crystal	space group	system	functional	remark	result
sublimation 1/2 Al2(C11H23NO3)2(Me)2(s) → AlC12H26NO3(g) (C11H23NO3 has SMILES COCCN(CC(C)(C)[O-])CC(C)(C)[O-])	-	molecular crystal, space group P-1, 1 formula unit per primitive cell	rev-vdW-DF2	this method missed its lab check on differences between like compounds; probably too high, as the crystal has no thermal expansion or disorder	Δ_subS at 298 K and 1 bar 262 J/(mol K)
CH₃CH(CH₃)OH* → CH₃CH(CH₃)O* + H* on ethylbenzene-precovered Ru(0001) (1.3 molecules/nm²)	-	1.59 nm² cell, PhEt: ethylbenzene	optB88-vdW//rev-vdW-DF2	the same calculation in rev-vdW-DF2 missed its lab check on clean surfaces' barriers; the clean surface's cell may differ in width	ΔE_TS relative to the clean surface (gas-phase reference for both) -0.04 eV
α-quartz SiO₂(0001) with a geminal silanol density of 9.7 nm⁻²	-	Al atom (in C2H6Al; bonded to 2 C, and to 2 O of the surface) of the adsorbed product of the step O-H* + AlMe3 → O-AlMe2* + CH4, coverage 0.70 per nm²	r2SCAN on r2SCAN+rVV10 geometries	the product may have lower forms	ground-state q_Bader(Al) 2.37 e; q_Bader(Al) with the core hole (hole charge included) 2.58 e; core-hole-induced increase in the adsorbate's Bader electron count (overestimates CT) 0.22
monoclinic hafnium(IV) oxide	-	N–Sr defect pair (N(O)–Sr(Hf)), charge +3, on the O site with 3 Hf at 2.04 to 2.14 Å	DFT-r2SCAN	such values missed their lab check	O 1s binding energy shift relative to defect-free bulk in the initial-state approximation (single atom 3.2 Å from the defect centre) 0.12 eV; O 1s binding energy shift relative to defect-free bulk in the initial-state approximation (single atom 3.3 Å from the defect centre) 1.43 eV; O 1s binding energy shift relative to defect-free bulk in the initial-state approximation (single atom 3.6 Å from the defect centre) 0.85 eV; initial-state O 1s BE shift vs. pristine bulk (one atom at 4.2 Å from the defect center, lower-valued of 2 distinct environments there) 0.48 eV; initial-state chemical shift of the oxygen 1s binding energy, referenced to the perfect lattice, for the atom with the higher value of 2 distinct kinds lying 4.2 Å from the centre of the defect 0.60 eV; O 1s binding energy shift relative to defect-free bulk in the initial-state approximation (single atom 4.6 Å from the defect centre) 1.05 eV
polar Pca2_1 Hf₀.₅Zr₀.₅O₂(001) slab between the O faces of two IrO₂(100) electrodes shorted together	-	8 cation planes thick, ordered alloy, rutile IrO2 strained to fit the film, abrupt single-domain model, polarization counted from cubic fluorite, with 1/2 O removed and 1/2 F added for each outermost cation at its top interface, at the top electrode	spin-polarized r2SCAN+rVV10 on geometries relaxed without spin	the same calculation in r2SCAN+rVV10 missed its lab check; an electrode reconstructed; includes any change in the interface's bonding	switching-induced shift of the electron injection barrier (P away from minus toward the electrode) 0.94 eV
amorphous In-Ga-Zn oxide (In:Ga:Zn = 5:1:6)	-	H atom (of a hydroxyl; nearest O at 0.967 and 2.63 Å; its O has Zn at 2.04 Å (which has 4 O), Ga at 2.15 Å (5 O), In at 2.31 Å (5 O)) at interstitial H (charge -1; as a hydroxyl; nearest metals Zn at 2.5 Å, Zn at 2.6 Å, Ga at 2.7 Å, In at 2.7 Å and In at 2.8 Å)	HSE06 on r2SCAN geometries	such values missed their lab check, which had only other elements; a learned potential made the glass; it may ionize in a larger cell; metals trap two of the electrons, and in HSE06 such forms are almost never as stable as charge +1; includes a lasting rearrangement of the glass	nuclear quadrupole coupling constant C_Q of ²H 0.298 MHz; electric field gradient asymmetry parameter 0.03
amorphous In-Ga-Zn oxide (In:Ga:Zn = 1:3:6)	-	O atom (neighbours Ga at 1.84 Å (which has 4 O), Zn at 1.95 Å (4 O), Zn at 1.97 Å (5 O), Zn at 2.35 Å (5 O)), defect-free, quenched sample 5, 1 eV broadening, energy scale calibrated to ZnO's measured peak	r2SCAN with a full core hole	not checked against measurements; a learned potential made the glass	absolute height of the 1st of 3 peaks in the oxygen K-edge absorption spectrum 1.59 Mb; O K-edge XAS intensity at the top of peak 2 of 3 (as a cross section) 0.49 Mb; O K-edge XANES peak cross-section (peak 3 of 3) 0.37 Mb
Int2 (ZrF₃-OZr(OH)₃ + HF, Zr–O cleavage, ZrO₂ cluster model, aq.)	-	3 further explicit waters, etchant at 1 mol/L, a path on which the metal first binds the new group; at this point: with the bond whole and a new group other than water on the metal	B3LYP-D4/C-PCM	-	zirconium–oxygen separation along the bond to the leaving group 2.161 Å
Ge(110) with H termination away from the reaction site	-	reaction F* + H* → HF(g) (recombinative desorption) at two bonded surface atoms (Ge-F and Sn-H), 1.36 nm² cell	RPBE//r2SCAN+rVV10	not checked against measurements	energy of reaction to the separated products 0.71 eV; ΔE_r to the adsorbed product state, prior to desorption 0.69 eV; energy required to desorb the gaseous product 0.02 eV
interstitial H in amorphous Sn-Zn oxide (Sn:Zn = 1:1)	-	Fermi level at the conduction band minimum, against ½H2	DFT-r2SCAN	a learned potential made the glass; not checked against measurements; some of its traps are shallow in r2SCAN, and may ionise in a larger cell	standard deviation of the formation energy over sites, charge state -1 0.40 eV
Re	P63/mmc	free-standing 1.05 nm diameter [10-10] nanowire, 28 atoms per repeat	DFT-r2SCAN	magnetic here, unlike the bulk, perhaps spuriously	average bond length change upon relaxation from the ideal cut -2.2 %; max. NW cross-sectional width (nucleus to nucleus) 9.5 Å
Pd on Ti's site in amorphous Ti47N33O20	-	mean over sites	PBEsol on r2SCAN geometries	not checked against measurements; a learned potential made the glass	substitutional formation energy referenced to bulk Pd and bulk Ti 3.57 eV
gaseous MoHCl	-	name: chlorohydridomolybdenum	binary-encounter-Bethe (BEB) theory on G0W0 levels//ωB97X-D3(BJ)	not checked against measurements	electron collisional ionisation rate coefficient in a Maxwellian plasma with kT_e = 2 eV 5.3e-16 m³/s; electron collisional ionisation rate coefficient in a Maxwellian plasma with kT_e = 3 eV 3.7e-15 m³/s; electron collisional ionisation rate coefficient in a Maxwellian plasma with kT_e = 5 eV 2e-14 m³/s; electron collisional ionisation rate coefficient in a Maxwellian plasma with kT_e = 10 eV 8.9e-14 m³/s
one adsorbed rhodium atom on a dimerized Si(100)-(2×1) surface whose dimer atoms each carry a single hydrogen atom	-	-	r2SCAN+rVV10	the adatom is metastable, as it's lower once it enters or rearranges the surface; it lies within the top layers, so is no ordinary adatom	d(ad–Si), shortest, most stable site 2.34 Å; height above the topmost atom of the clean surface at the most stable adsorption site -2.75 Å; Bader charge at the most stable site -0.53 e; abs(m_s) of the adatom from Hirshfeld partitioning, lowest-energy adsorption site 0.46 Bohr magnetons
antiferrodistortive strontium titanium trioxide	-	Os-on-Ti substitution, net spin 3 μB at charge +1 and 2 μB at charge 0	DFT-r2SCAN	depends on the cell's size; may include a distortion of the host itself; this method missed its lab check	E(+/0) - E_VBM 1.93 eV; E_CBM - E(+/0) 0.37 eV
tungsten silicide	I4/mmm	sulfur trapped by the silicon vacancy, S next to 5 W and 9 Si	DFT-r2SCAN	rough, from a coarse k-mesh	V_rel 0.9 Å³
fluorinated bixbyite In₂O₃(111) with 3.4 F/nm²	-	reaction In* + 3 F* + 3 HI(g) → In vacancy + InI3(g) + 3 HF(g) at a top In atom (originally bonded to 3 O and 3 F), 1.78 nm² cell	ωB97M-V//r2SCAN+rVV10	r2SCAN+rVV10 missed its lab check on which materials etch	overall reaction energy per atom removed 3.76 eV
Ni-site P in amorphous Ni₅₀Ta₅₀	-	mean over sites	PBEsol on r2SCAN geometries	not checked against measurements; a learned potential made the glass; only 2 sites gave a value	substitutional formation energy referenced to bulk P and bulk Ni -1.17 eV
amorphous indium gallium zinc oxide with an atomic ratio of In:Ga:Zn = 1:1:4	-	Zn atom (bonded to 4 O; to 5 O without the defect; 2.23 Å from the defect) at an O vacancy (charge +2; the missing O was bonded to 2 In and 2 Zn; nearest metals Zn at 2.2 Å, Zn at 2.2 Å, Ga at 2.7 Å, In at 2.8 Å and In at 2.9 Å)	DFT-r2SCAN	such values missed their lab check; a learned potential made the glass	⁶⁷Zn NMR quadrupolar coupling parameter C_Q -20.7 MHz; electric field gradient asymmetry parameter 0.48
the aqueous oxidation of the Si-Si bond of SiH2(OH)-SiH3 (a cluster model of silicon) by H2SO5	-	3 further explicit waters, etchant at 1 mol/L, its parts already together, multistep oxidation	PBE0-D3(BJ)/SMD//B3LYP-D4	this method missed its lab check; the change with temperature is unreliable	lg(k/s⁻¹) per bond from Eyring theory at 80 °C and c(preassociated etchant) = 1 mol/L 0.9; lg(k/s⁻¹) per bond from Eyring theory at 130 °C and c(preassociated etchant) = 1 mol/L 1.3
an intermediate of the gas-phase ligand exchange Ta(CH3O)5 + AlCl3 → Ta(CH3O)4Cl + Al(CH3O)Cl2	-	singlet, with both the old and the new bonds	ωB97X-D3(BJ)	-	d(Al–O) for the bond formed by the reaction 1.78 Å; Mayer bond index of the Al-O bond that the reaction creates 0.79
bare AlN(10-10)	-	ordered monolayer of the phosphonic acid C11H23O3P (R-PO(OH)2 → RPO3H* + H*, R = undec-10-enyl, H* on a surface anion), 2.59 molecules per nm², 2 per cell	optB88-vdW on rev-vdW-DF2 geometries	not checked against measurements; protons moved, so the layer isn't quite the equation's product	reaction energy per molecule relative to the uncoated surface and gas-phase molecules (negative = favorable) -7.72 eV
monoclinic ZrO2	P21/c	Cl on O's site next to interstitial O, charge -2, spin 1/2, on the O site with 3 Zr at a mean 2.09 Å, about C1 symmetry, nucleus: O with 3 Zr at 2.10 to 2.19 Å and 1 O at 2.37 Å, part of the defect, 3.4 Å from the atom with the most spin	r2SCAN on HSE06 geometries	-	quadrupolar coupling constant χ of oxygen-17 -1.64 MHz; spin density integrated over the atom's Voronoi cell 0.008 electrons
bare wurtzite ZnO(10-10)	-	ordered monolayer of the phosphonic acid C11H23O3P (R-PO(OH)2 → RPO3H* + H*, R = undec-10-enyl, H* on a surface anion), 2.98 molecules per nm², 1 per cell	rev-vdW-DF2	this kind of calculation missed its lab check; such changes were mostly too negative	vacuum level shift ΔE_vac on coating, excluding band bending -0.45 eV
amorphous In-Ga-Zn oxide (In:Ga:Zn = 3:1:1)	-	H atom (neighbours Ga at 1.54 Å (which has 3 O); nearest O at 2.37 and 2.38 Å) at an O vacancy with one H 3.4 Å away (charge -1; as H on metal; the missing O was bonded to 2 In, 1 Ga and 1 Zn; the metals nearest to the vacant site are In at 1.9 Å, In at 1.9 Å, In at 2.5 Å, Zn at 2.5 Å and Ga at 3.3 Å)	HSE06 on r2SCAN geometries	such values missed their lab check, which had only other elements; a learned potential made the glass; metals trap two of the electrons, and in HSE06 such forms are almost never as stable as charge +1	nuclear quadrupole coupling constant C_Q of ²H 0.080 MHz; electric field gradient asymmetry parameter 0.10
hafnium(IV) silicate	I4₁/amd	Al–La defect pair (Al(Si)–La(Hf)), charge -1, spin 1/2, about C1 symmetry, nucleus: Hf with 8 O at 2.05 to 2.30 Å, 2.05 Å from the atom with the most spin	r2SCAN on HSE06 geometries	-	spin density integrated over the atom's Voronoi cell -0.012 electrons
β-Ga2O3	C2/m	N on O's site next to a vacancy of Ga, on the Ga site with 4 O neighbours at a mean 1.84 Å and the O site with 3 Ga neighbours at a mean 1.87 Å, net spin 0 μB at charge +2 and 1 μB at charge +1	r2SCAN + one-dimensional multiphonon theory with HSE06 coupling	one charge is never the lowest (negative U); the same atoms are lower as another defect; it has rearranged away from the named sites; the host also self-traps holes; the repulsion is overstated; depends on where the coupling is taken; such values missed their lab check badly, and real capture can be far faster	direct nonradiative multiphonon hole capture cross section at room temperature, initial charge state +1 1.8e-20 cm²
Al(C2H5)2(acac) adsorbed on Al/Cu-terminated η2-CuAl(001) (axes b < c < a)	-	acac: acetylacetonate	rev-vdW-DF2	-	minimum bond length from adsorbed-species carbon to surface aluminum 2.13 Å; minimum bond length from adsorbed-species oxygen to surface aluminum 1.87 Å; maximum Al–C bond distance in the adsorbate 2.00 Å; longest intra-adsorbate C-C bond length 1.54 Å; adsorbate Al–O bond length 1.88 Å; maximum C–O bond distance in the adsorbate 1.50 Å
gas-phase ion-pair formation e⁻ + MnCp(CO)2(NH3) → MnCp(CO)(NH3)⁻ (as loosely held pieces) + CO⁺ + e⁻	-	-	ωB97M-V//ωB97X-D3(BJ)	not checked against measurements; the double hybrid and the other functionals disagree; spin-contaminated	E_th (thermochemical, 0 K) 15.35 eV
initially bare cubic TaN(100), after replacing 2.6 N per nm² by 3 Cl each	-	reaction N(surface) + 3/2 Cl2(g) → 3 Cl(surface) + 1/2 N2(g), 0.77 nm² cell	r2SCAN+rVV10	not checked against measurements; r2SCAN+rVV10's magnetism here may be an artefact; the starting surface has a lower form	mean ΔE_rxn from zero up to this coverage -6.59 eV
alpha-Al2O3	R-3c	C on O's site next to C on O's site, charge +1, spin 1/2, about C1 symmetry, nucleus: Al with 3 O at 1.74 to 1.80 Å and 2 C at 2.02 to 2.06 Å, 2.02 Å from the atom with the most spin	DD-PBE0 on HSE06 geometries	-	²⁷Al C_Q -10.0 MHz; spin density integrated over the atom's Voronoi cell 0.015 electrons
Zn(C₂H₅)F* → Zn(C₂H₅)* + F* on Pt(111)	-	-	harmonic transition-state theory on RPBE//rev-vdW-DF2	-	base-10 logarithm of the forward reaction rate constant in s⁻¹ at 200 °C 10.7; base-10 logarithm of the forward reaction rate constant in s⁻¹ at 300 °C 11.0; base-10 logarithm of the forward reaction rate constant in s⁻¹ at 400 °C 11.3; log10 of the reverse rate constant in s⁻¹ at 300 °C, per site at unit coverages 12.2; log10 γ at 300 °C, γ = reaction probability per gas-surface collision -3.8